DFT results

HfGeS3 (No. 62), Ga replacing Hf by the study of a defect (r2SCAN+rVV10, against HSE06's band edges, with one trapped carrier's self-interaction removed) => defect formation energy for a midgap Fermi level, minimized over the allowed atomic chemical potentials 1.02 eV
AgAsS (No. 62), Be interstitial defect by the study of a defect (r2SCAN, against HSE06's band edges) => defect formation energy for a midgap Fermi level, minimized over the allowed atomic chemical potentials 2.13 eV, interstitial E_f at E_F = E_g/2 (elemental chemical potential) 0.10 eV
strontium calcium oxide SrCa2O3 (No. 164), Fe interstitial defect by the study of a defect (r2SCAN, against HSE06's band edges) => defect formation energy for a midgap Fermi level, minimized over the allowed atomic chemical potentials 3.91 eV, interstitial E_f at E_F = E_g/2 (elemental chemical potential) 3.91 eV
RbNa2Bi intermetallic (No. 59), O interstitial defect by the study of a defect (r2SCAN+rVV10, against HSE06's band edges) => defect formation energy for a midgap Fermi level, minimized over the allowed atomic chemical potentials 0.67 eV, interstitial E_f at E_F = E_g/2 (elemental chemical potential) -2.44 eV
Hf2(CN2)N2 (No. 164), Bi replacing Hf by the study of a defect (r2SCAN, against HSE06's band edges, with one trapped carrier's self-interaction removed) => defect formation energy for a midgap Fermi level, minimized over the allowed atomic chemical potentials 2.54 eV
Sn2GeSi (No. 122), vanadium replacing Sn by the study of a defect (r2SCAN, against HSE06's band edges) => defect formation energy for a midgap Fermi level, minimized over the allowed atomic chemical potentials 2.63 eV
ZnBeSi2N4 (No. 82), O interstitial defect by the study of a defect (r2SCAN, against HSE06's band edges) => defect formation energy for a midgap Fermi level, minimized over the allowed atomic chemical potentials 6.20 eV, interstitial E_f at E_F = E_g/2 (elemental chemical potential) 2.16 eV
Ag2CuAsO4 (No. 1), Ta replacing Ag by the study of a defect (r2SCAN, against HSE06's band edges) => defect formation energy for a midgap Fermi level, minimized over the allowed atomic chemical potentials 4.13 eV
pyrochlore scandium disilicate, Ar interstitial defect by the study of a defect (r2SCAN, against HSE06's band edges) => defect formation energy for a midgap Fermi level, minimized over the allowed atomic chemical potentials 10.83 eV, interstitial E_f at E_F = E_g/2 (elemental chemical potential) 10.83 eV
tetragonal strontium hafnate (No. 140), Rb replacing Sr by the study of a defect (r2SCAN, against HSE06's band edges, with one trapped carrier's self-interaction removed) => defect formation energy for a midgap Fermi level, minimized over the allowed atomic chemical potentials -0.75 eV
lanthanum niobium oxide LaNb7O12 (No. 14), Li interstitial defect by the study of a defect (r2SCAN, against HSE06's band edges) => defect formation energy for a midgap Fermi level, minimized over the allowed atomic chemical potentials 0.31 eV, interstitial E_f at E_F = E_g/2 (elemental chemical potential) -1.55 eV
wurtzite-derived Zn3WN4, Ge replacing N by the study of a defect (r2SCAN, against HSE06's band edges) => defect formation energy for a midgap Fermi level, minimized over the allowed atomic chemical potentials 3.82 eV, ΔH_f of the defect at E_F = E_VBM + E_g/2 on its energetically preferred site, in its most favorable growth limit 3.82 eV